DFT results

Formula	Symmetry	System	Functional	Density of states within about 0.4 eV of the Fermi energy [states/eV per atom]
Au<sub>4</sub>Ga<sub>3</sub>La<sub>2</sub>Si	P-4m2	neutral N at an interstitial site (N<sub>i</sub>), supercell size: 30 atoms	r²SCAN	0.426
beta-tungsten	-	substitutional vanadium atom (12-fold site), 1 out of 32	GGA-PBEsol	0.439
damiaoite (In<sub>2</sub>Pt)	-	-	r2SCAN+rVV10	0.362
Ag<sub>9</sub>AlZn<sub>2</sub>	P4/mmm	-	GGA-PBEsol	0.286